{"compound": "CaNi3(P2O7)2", "space_group": "P21/c", "method": "r2SCAN+U", "nearest-neighbour P–O distance [Å]": 1.51, "nearest-neighbour Ni–O distance [Å]": 2.04, "nearest-neighbour Ca–O distance [Å]": 2.43}
{"compound": "SrZn2Ti2O7", "space_group": "No. 44", "method": "DFT-r2SCAN", "nearest-neighbour Ti–O distance [Å]": 1.79, "nearest-neighbour Zn–O distance [Å]": 2.00, "nearest-neighbour Sr–O distance [Å]": 2.51}
{"compound": "Ag2GeTe2S", "space_group": "No. 36", "method": "r2SCAN+rVV10", "nearest-neighbour Ge–S distance [Å]": 2.31, "nearest-neighbour Ag–S distance [Å]": 2.52, "nearest-neighbour Ge–Te distance [Å]": 2.54}
{"compound": "Mg(HSeO3)2", "space_group": "No. 14", "method": "DFT-r2SCAN", "nearest-neighbour H–O distance [Å]": 1.01, "nearest-neighbour Se–O distance [Å]": 1.66, "nearest-neighbour Mg–O distance [Å]": 2.05}
{"compound": "U2O(PO4)2", "space_group": "Cmce", "method": "r2SCAN+U", "nearest-neighbour P–O distance [Å]": 1.51, "nearest-neighbour U–O distance [Å]": 2.08}
{"compound": "Sr3LaP3", "space_group": "No. 198", "method": "r2SCAN+rVV10", "nearest-neighbour La–P distance [Å]": 2.92, "nearest-neighbour Sr–P distance [Å]": 3.02}
{"compound": "Hg3Se2Cl2", "space_group": "No. 199", "method": "r2SCAN+rVV10", "nearest-neighbour Hg–Se distance [Å]": 2.54, "nearest-neighbour Hg–Cl distance [Å]": 2.90}
{"compound": "petalite (LiAlSi4O10)", "method": "DFT-r2SCAN", "nearest-neighbour Si–O distance [Å]": 1.61, "nearest-neighbour Al–O distance [Å]": 1.74, "nearest-neighbour Li–O distance [Å]": 1.94}
{"compound": "Tb(OH)2Cl", "space_group": "P21/m", "method": "r2SCAN+rVV10", "nearest-neighbour O–H distance [Å]": 0.97, "nearest-neighbour Tb–O distance [Å]": 2.33, "nearest-neighbour H–Cl distance [Å]": 2.44}
{"compound": "AgCuHgSnSe4", "space_group": "No. 82", "method": "r2SCAN+rVV10", "nearest-neighbour Cu–Se distance [Å]": 2.41, "nearest-neighbour Sn–Se distance [Å]": 2.58, "nearest-neighbour Ag–Se distance [Å]": 2.62, "nearest-neighbour Hg–Se distance [Å]": 2.67}
{"compound": "Rh3InPbS2", "space_group": "No. 166", "method": "DFT-r2SCAN", "nearest-neighbour Rh–S distance [Å]": 2.29, "nearest-neighbour Rh–Pb distance [Å]": 2.82, "nearest-neighbour Rh–In distance [Å]": 2.84}
{"compound": "Cu2CdSnTeSe3", "space_group": "No. 8", "method": "r2SCAN+rVV10", "nearest-neighbour Cu–Se distance [Å]": 2.40, "nearest-neighbour Cu–Te distance [Å]": 2.55, "nearest-neighbour Sn–Se distance [Å]": 2.58, "nearest-neighbour Cd–Se distance [Å]": 2.66}
{"compound": "VAs2O7", "space_group": "P21", "method": "r2SCAN+U", "nearest-neighbour As–O distance [Å]": 1.66, "nearest-neighbour V–O distance [Å]": 1.88}
{"compound": "CeNiC2", "space_group": "No. 38", "method": "DFT-r2SCAN", "C–C nearest-neighbor distance [Å]": 1.37, "nearest-neighbour Ni–C distance [Å]": 1.94, "nearest-neighbour Ce–C distance [Å]": 2.73}
{"compound": "thiospinel CuTi2S4", "space_group": "No. 227", "method": "DFT-r2SCAN", "nearest-neighbour Cu–S distance [Å]": 2.24, "nearest-neighbour Ti–S distance [Å]": 2.45}
{"compound": "Cu(IO3)(OH)", "space_group": "Pnma", "method": "r2SCAN+rVV10", "nearest-neighbour H–O distance [Å]": 0.98, "nearest-neighbour I–O distance [Å]": 1.81, "nearest-neighbour Cu–O distance [Å]": 1.94}
{"compound": "Sr2BiFeO6", "space_group": "P21/c", "method": "r2SCAN+U", "nearest-neighbour Fe–O distance [Å]": 2.01, "nearest-neighbour Bi–O distance [Å]": 2.10, "nearest-neighbour Sr–O distance [Å]": 2.53}
{"compound": "Tl-1212 TlBa2PrCu2O7", "method": "DFT-r2SCAN", "nearest-neighbour Cu–O distance [Å]": 1.95, "nearest-neighbour Tl–O distance [Å]": 2.07, "nearest-neighbour Pr–O distance [Å]": 2.49, "nearest-neighbour Ba–O distance [Å]": 2.58}
{"compound": "Li3Ba2TaN4", "space_group": "No. 15", "method": "DFT-r2SCAN", "nearest-neighbour Ta–N distance [Å]": 1.95, "nearest-neighbour Li–N distance [Å]": 1.99, "nearest-neighbour Ba–N distance [Å]": 2.78}
{"compound": "CsYbSe2", "space_group": "No. 194", "method": "r2SCAN+rVV10", "nearest-neighbour Yb–Se distance [Å]": 2.85, "nearest-neighbour Cs–Se distance [Å]": 3.56}
{"compound": "IrSiS", "space_group": "No. 14", "method": "DFT-r2SCAN", "nearest-neighbour Si–S distance [Å]": 2.27, "nearest-neighbour Ir–Si distance [Å]": 2.32}
{"compound": "KNaPrTaO5", "space_group": "No. 129", "method": "DFT-r2SCAN", "nearest-neighbour Ta–O distance [Å]": 1.84, "nearest-neighbour Na–O distance [Å]": 2.26, "nearest-neighbour Pr–O distance [Å]": 2.50, "nearest-neighbour K–O distance [Å]": 2.90}
{"compound": "Na3AuS2", "space_group": "No. 167", "method": "DFT-r2SCAN", "nearest-neighbour Au–S distance [Å]": 2.31, "nearest-neighbour Na–S distance [Å]": 2.85}
{"compound": "fluornatrocoulsellite (Na3CaMg3AlF14)", "method": "DFT-r2SCAN", "nearest-neighbour Al–F distance [Å]": 1.81, "nearest-neighbour Mg–F distance [Å]": 1.96, "nearest-neighbour Ca–F distance [Å]": 2.19, "nearest-neighbour Na–F distance [Å]": 2.19}